{"compound": "SnNi3", "space_group": "Pmmn", "system": "(001)-oriented top face, current lying in the (001) plane and normal to [100], single-crystalline, specularity p = 0, a axis shorter than b", "method": "r2SCAN + a Boltzmann size-effect model", "remark": "not checked against measurements; its bulk resistivity comes from a calculation that missed its lab check", "295 K resistivity of a square nanowire, 5 nm × 5 nm cross-section [μΩ·cm]": 40.0, "295 K resistivity of a square nanowire, 10 nm × 10 nm cross-section [μΩ·cm]": 24.5, "295 K resistivity of a square nanowire, 20 nm × 20 nm cross-section [μΩ·cm]": 16.6}
{"compound": "an isolated pair of neutral Si and Rh atoms", "system": "lowest electronic state found, relative to the separate atoms", "method": "scalar-relativistic MP2", "remark": "not checked against measurements", "interaction energy ΔE_int at 1.1 Å [eV]": 56.45, "interaction energy ΔE_int at 1.2 Å [eV]": 32.53, "interaction energy ΔE_int at 1.3 Å [eV]": 17.74, "interaction energy ΔE_int at 1.4 Å [eV]": 8.444, "interaction energy ΔE_int at 1.5 Å [eV]": 2.558, "interaction energy ΔE_int at 1.6 Å [eV]": -1.103}
{"compound": "Ne–La pair (neutral atoms, isolated)", "system": "lowest electronic state found, relative to the separated-atom limit", "method": "scalar-relativistic PBE0", "remark": "not checked against measurements", "interaction energy ΔE_int at 1.1 Å [eV]": 57.44, "interaction energy ΔE_int at 1.2 Å [eV]": 39.01, "interaction energy ΔE_int at 1.3 Å [eV]": 27.09, "interaction energy ΔE_int at 1.4 Å [eV]": 18.95, "interaction energy ΔE_int at 1.5 Å [eV]": 13.22, "interaction energy ΔE_int at 1.6 Å [eV]": 9.148}
{"compound": "InF3(01-12) slab", "system": "reaction In(CO)2* + 3 F* → In vacancy + InF3(CO)2(g) at a top In atom (originally bonded to 6 F), 1.17 nm^2 surface supercell", "method": "RPBE//r2SCAN+rVV10", "remark": "not checked against measurements; a state may be metastable", "etch product desorption energy [eV]": 0.82}
{"compound": "amorphous In-Ga-Zn-O (In:Ga:Zn = 5:1:3)", "system": "In atom (bonded to 5 O; 2.90 Å from the defect) at interstitial H (charge -1; as a hydroxyl; nearest metals Zn at 2.4 Å, In at 2.6 Å, In at 2.7 Å, In at 2.7 Å and In at 2.8 Å)", "method": "LAK on r2SCAN geometries", "remark": "such values missed their lab check, which had only other elements; a learned potential made the glass; it may ionize in a larger cell; metals trap two of the electrons, and in HSE06 such forms are almost never as stable as charge +1", "indium-115 quadrupolar coupling C_Q [MHz]": -197}
{"compound": "SiH3Br on Mo(110)", "method": "optB88-vdW//rev-vdW-DF2", "remark": "the same calculation in rev-vdW-DF2 missed its lab check; some starts fell apart, so it may be short-lived", "adsorption energy, with more negative values meaning stronger binding [eV]": -2.37, "formation energy relative to SiH4(g), HBr(g) and H2(g) [eV]": -3.13}
{"compound": "gas-phase dissociation ReO2Me⁺ → ReO2⁺ + CH3", "method": "ωB97M-V//ωB97X-D3(BJ)", "remark": "not checked against measurements; a ground state's spin is unsure", "ΔE of dissociation at 0 K [eV]": 3.74}
{"compound": "gaseous S(OH)⁺", "system": "cation of: hydroxosulfur", "method": "ωB97M-V//ωB97X-D3(BJ)", "ground-state multiplicity": 3}
{"compound": "low quartz (SiO2)", "system": "Ag at the Si position, charge -2, spin 1/2, about C2 symmetry, nucleus: O with 1 Si at 1.56 Å and 1 Ag at 1.99 Å, 1.99 Å from the atom with the most spin, mean of 2 alike", "method": "HSE06 hybrid DFT", "remark": "the sign means little, as η is near 1", "¹⁷O NQCC [MHz]": -3.52, "η": 0.90}
{"compound": "Br on N's site in free-standing monolayer h-BN", "method": "HSE06 hybrid DFT", "remark": "not checked against measurements", "formation energy when neutral (from solid Br and N2 gas) [eV]": 5.29}
{"compound": "underdense amorphous InGaZnO4 of density 4.75 g/cm³", "system": "In atom (bonded to 5 O; 3.44 Å from the defect) at interstitial H (charge +1; as a hydroxyl; nearest metals Zn at 2.5 Å, In at 2.6 Å, Ga at 2.6 Å, Zn at 2.6 Å and Zn at 2.8 Å)", "method": "HSE06 on r2SCAN geometries", "remark": "such values missed their lab check, which had only other elements; a learned potential made the glass; includes a lasting rearrangement of the glass", "indium-115 quadrupolar coupling C_Q [MHz]": 390}
{"compound": "(110)-cut slab of B1-AlN (Fm-3m) with 16 cationic layers and vacuum on both sides", "system": "clean surface", "method": "r2SCAN+rVV10", "remark": "not checked against measurements; the k-mesh can miss a band edge", "energy from the valence band maximum to the vacuum level (average of both surfaces) [eV]": 4.75, "depth of the conduction band minimum below the vacuum level, averaged over both faces [eV]": 3.15, "calculated electronic band gap (counting any surface states) [eV]": 1.6}
{"compound": "isolated slab with 12 metal-atom layers built from bulk ferroelectric Pca21 ZrO2 in the (001) orientation", "system": "Ps along c, 1×2 surface mesh, O²⁻ added to and removed from the positive and negative faces respectively, 1 each per 53 Å² cell", "method": "r2SCAN+rVV10", "remark": "not checked against measurements", "(d_1,2 − d_bulk)/d_bulk for cation planes numbered from the +P face [%]": 1.2, "(d_2,3 − d_bulk)/d_bulk for cation planes numbered from the +P face [%]": -1.2, "(d_3,4 − d_bulk)/d_bulk for cation planes numbered from the +P face [%]": -1.2, "(d_4,5 − d_bulk)/d_bulk for cation planes numbered from the +P face [%]": -0.2, "(d_5,6 − d_bulk)/d_bulk for cation planes numbered from the +P face [%]": -0.2, "(d_6,7 − d_bulk)/d_bulk for cation planes numbered from the +P face [%]": -0.1}
{"compound": "gas-phase dissociative electron attachment e⁻ + Sb(OEt) → Sb + OEt⁻", "method": "r2SCAN-D4//ωB97X-D3(BJ)", "remark": "not checked against measurements", "minimum energy thermochemically required for the reaction at 0 K [eV]": 0.88}
{"compound": "Si at a Co site of the [001] Σ5 (310) symmetric tilt grain boundary in C1 (CaF2-type) CoSi2", "system": "antisite areal density 1/0.89 nm⁻²", "method": "DFT (PBEsol)", "remark": "not checked against measurements", "lowest segregation energy, referenced to a substitutional site in bulk CoSi2 (negative values favour segregation) [eV]": -1.22}
{"compound": "monoclinic HfO2", "system": "complex of Nb at the Hf position and a vacancy on the O sublattice, at the O site with 3 Hf neighbors (average distance 2.08 Å), spin moment 0 μB in the +3 charge state and 1 μB in the +2 charge state", "method": "DD-r2SCAN + one-dimensional multiphonon theory with HSE06 coupling", "remark": "the pair isn't bound at some charges; from an extrapolated curve; other routes probably dominate; such values missed their lab check badly, and real capture can be far faster", "σn (direct multiphonon, 300 K, q = +3) [cm²]": 1.5e-22}
{"compound": "isolated Ti adatom on an unsupported 1T-HfS2 monolayer", "method": "dielectric-dependent range-separated hybrid r2SCAN", "remark": "a further charge may be stable", "lowest-energy charge state for a mid-gap Fermi level [e]": 1, "stable charge state, max. [e]": 2, "minimum stable defect charge q_min [e]": -2}
{"compound": "an extra Li atom in amorphous SiOₓ with x = 1.5", "system": "charge +1, mean over cells", "method": "r2SCAN meta-GGA", "remark": "the glass is a bond-switching model", "total magnetisation at the diffusion saddle point [Bohr magnetons]": 0, "distance between Li and the closest neighboring atom in the activated state of migration [angstrom]": 2.01, "E_strain of the glass (transition state of migration) [eV]": 0.48}
{"compound": "oxidation of the Ge–H bond in the germanium cluster model GeH(GeH3)2-H by HO2⁻ in water", "system": "microsolvated by 3 additional waters, 1 mol/L etchant, concerted oxidation", "method": "ωB97M-V/SMD//B3LYP-D4", "remark": "this method missed its lab check; B3LYP-D4 and ωB97M-V disagree, so the saddle may be misplaced; probably too high, as this functional overestimates saddles with a long O-O bond; ωB97M-V's barriers for Ge and SiGe are far above those from measured etch rates", "in vacuo electronic energy contribution to the free energy of activation at 25 °C [kJ/mol]": 55.7, "ΔΔG‡_solv (continuum model, 25 °C) [kJ/mol]": 32.8, "zero-point correction to the Gibbs free energy barrier at 25 °C [kJ/mol]": -4.7, "thermal enthalpy term ΔH‡_therm of the Gibbs energy of activation at 25 °C [kJ/mol]": 3.0, "−TΔS‡ at 25 °C [kJ/mol]": 46.7}
{"compound": "gas-phase dissociation SiMe2(NH2)2 → SiMe(NH2)2 + CH3", "method": "CCSD(T)//ωB97X-D3(BJ)", "remark": "not checked against measurements", "BDE(0 K) [eV]": 3.97}
{"compound": "CaSi", "space_group": "Cmcm", "system": "vacancy on the Ca sublattice", "method": "r2SCAN + transition-state theory with r2SCAN vibrations", "remark": "this method missed its lab check on diffusion in compounds; uses lower magnetic states in which it wasn't relaxed", "log10 Dd ∥ a (defect diffusivity in cm²/s, T = 300 °C)": -12.8}
{"compound": "boron ingress at the Al/Sc-terminated (111) face of Al3Sc", "system": "1.1 B atoms/nm², from the lowest-energy site within 2.15 Å below the surface to the lowest-energy site at a depth of 2.15–4.3 Å", "method": "rev-vdW-DF2 + harmonic transition-state theory", "remark": "not checked against measurements; a host atom moved far off its site", "log10 of the rate coefficient in 1/s at 200 °C": -6.8, "log10 of the rate coefficient in 1/s at 300 °C": -3.4, "log10 of the rate coefficient in 1/s at 400 °C": -1.1}
{"compound": "Si", "space_group": "Fd-3m", "system": "gold interstitial at an intrinsic-type stacking fault with (111) fault plane, charge q = +1, vs. its ground-state bulk site", "method": "PBEsol on rescaled r2SCAN geometries (VASP)", "remark": "not checked against measurements", "site energy at 0.0 Å from the fault center with 6 Si neighbors [eV]": -0.274}
{"compound": "amorphous indium-zinc oxide (1:3 In:Zn)", "system": "hydroxyl's O at an O vacancy holding two H (charge +2)", "method": "r2SCAN ΔSCF", "remark": "a learned potential made the glass", "1σ scatter in ΔEB(O 1s) over 4 sites [eV]": 0.12}
{"compound": "amorphous In-Ga-Zn-O (In:Ga:Zn = 1:1:2)", "system": "O atom (bonded to 1 Ga and 2 Zn; 2.83 Å from the defect) at an O vacancy holding one H (charge +1; as H on metal; the missing O was bonded to 2 In and 2 Zn; nearest metals Zn at 1.9 Å, In at 2.1 Å, In at 2.5 Å, Zn at 3.0 Å and Ga at 3.4 Å)", "method": "LAK on r2SCAN geometries", "remark": "such values missed their lab check; a learned potential made the glass", "C_Q (e²qQ/h) of ¹⁷O [MHz]": 4.33}
{"compound": "reaction between adsorbed cyclo[C(C(CH2)(CH3))CHCHC(CH3)(O)CHCH] and adsorbed O that yields adsorbed cyclo[C(C(CH)(CH3))CHCHC(CH3)(O)CHCH] and OH on Ru(10-11)", "method": "harmonic transition-state theory on rev-vdW-DF2", "remark": "this method missed its lab check on barriers", "200 °C forward rate constant per site at unit coverages, log10(k/s⁻¹)": -1.9, "300 °C forward rate constant per site at unit coverages, log10(k/s⁻¹)": 0.8, "400 °C forward rate constant per site at unit coverages, log10(k/s⁻¹)": 2.7, "300 °C reverse rate constant per site at unit coverages, log10(k/s⁻¹)": 4.2}
{"compound": "vacant O site in amorphous In–Ga–Zn oxide (In:Ga:Zn = 2:1:2)", "system": "model 7 (161 atoms/cell)", "method": "HSE06 hybrid DFT", "remark": "a learned potential made the glass; not checked against measurements; the highest saddle's energy is only estimated", "minimax barrier for long-range diffusion starting at the lowest-energy site, charge state +2 [eV]": 1.27}
{"compound": "bixbyite In2O3", "system": "Na at the In position, charge 0, on the In site with 6 O at 2.13 to 2.23 Å, atom: Na with 6 O at 2.22 to 2.31 Å, part of the defect", "method": "r2SCAN ΔSCF", "remark": "such values missed their lab check, which had only other elements", "Na 1s core-level binding energy shift relative to substitutional Na on the In site in charge state -2 [eV]": 0.64, "initial-state term of ΔEB(Na 1s) (reference: Na on the In site, defect charge -2) [eV]": 0.68, "core-hole screening contribution to the Na 1s binding-energy shift with respect to substitutional Na_In with charge -2 [eV]": -0.04}
{"compound": "Mg adatom on a free-standing graphene monolayer with one missing C atom", "method": "HSE06+rVV10 on r2SCAN+rVV10 geometries", "remark": "the same calculation in r2SCAN+rVV10 missed its lab check", "E_sheet + E_free atom − E_sheet+atom at the most stable site [eV]": 1.96, "energy at the penetration transition state, referenced to the free atom [eV]": 0.95, "ΔE at the most stable site, relative to an adatom on the defect-free sheet [eV]": -1.79, "ΔETS for passing through the sheet (ref. adatom on pristine sheet) [eV]": 1.12}
{"compound": "splitting of chemisorbed SiI3OCH3 into adsorbed SiI2OCH3 and an iodine adatom on Si-terminated TaSi2(10-12)", "method": "RPBE//rev-vdW-DF2", "apparent activation barrier, referenced to the gas-phase reactant [eV]": 0.74}
{"compound": "product-side complex on the gas-phase ligand-exchange pathway from Ir(CH2CHCH2)(CO)3 + SiH2Cl2 to IrCl(CO)3 + SiH2ClCH2CHCH2", "system": "in the singlet electronic state", "method": "PW6B95-D3(BJ)//ωB97X-D3(BJ)", "remark": "not checked against measurements", "H(298 K) − ΣH(free reactants, 298 K) [kJ/mol]": -11.3}
{"compound": "4H-SiC(0001) with 1 ML of H (one atop each surface Si)", "system": "reaction Si-H* + RuCp2 → Si-Ru(C5H5)* + CpH (RuCp2 = bis(cyclopentadienyl)ruthenium), simulation cell cross-section 0.98 nm²", "method": "HSE06-D3(BJ)//r2SCAN+rVV10", "remark": "not checked against measurements; on the hexagonally stacked one of this polytype's two terraces", "ΔE, separated reactants → separated products [eV]": 1.44}